Formula & Space group & System & Method & Remark & Result \\
\hline
tetragonal Al2Cu4ScTi & P4/mmm & neutral vacant scandium site (VSc), 32-atom supercell, elemental reference states & HSE06 & doubtful: it includes the strain energy of another functional's geometry & formation energy E_f 2.55 eV \\
TaSn3S6Se2 & - & neutral S vacancy (site 3 of 6) in a sheet, 36-atom cell & r²SCAN+SOC & doubtful & work function φ 5.07 eV \\